First-principles data

Within r²SCAN+D3(BJ)-ATM, the orthorhombic VW(100) surface (Cmmm) (7.7 Å thick film) (remark: doubtful: it includes the strain energy of another functional's geometry) is found to have a surface energy of 3.81 J/m².

Within r2SCAN, the monoclinic KRuO₃(010) surface (P2₁/c) (8.2 Å thick film) is found to have an electron affinity of 3.93 eV.